Calculated properties

Ca2Cu4Te3Se (Cm, monoclinic) / DD-r2SCANH / calculated smallest direct gap 1.691 eV
ordered GaTe0.5S0.5 (P63mc, hexagonal) / PET-OMat-S+D3(BJ) (machine-learned potential) (remark: without LO-TO splitting) / top optical phonon 304 cm⁻¹